First-principles data

| compound | system | functional | remark | relative energy of the transition state (zero: separated neutral dangling bond and NH₃ gas molecule) [eV] |
|---|---|---|---|---|
| As_2O≡Ga• near Al₂O₃ on cation-terminated In₀.₅Ga₀.₅As(001) | 0.5 Å into the In0.5Ga0.5As from interface 1, the upper cation-terminated (001) face of In0.5Ga0.5As against Al2O3, total charge 0, reaction: among the atoms of Ga• + NH3, a step that breaks N-H and forms Ga-H and Al-O | r2SCAN | one path at one site in one model; a more direct path may be much lower; not checked against measurements | 1.09 |
| a Si dangling bond (backed by three O) near the interface of SiO2 on Si0.75Ge0.25(001) strained to Si | 3.6 Å into the amorphous SiO2 from interface 2, total charge 0, reaction: Si• + NH3 → Si-NH2 + H | LC-ωPBE | one path at one site in one model; the bonds that change differ from those named; more than one step, with one saddle converged; not checked against measurements | 0.28 |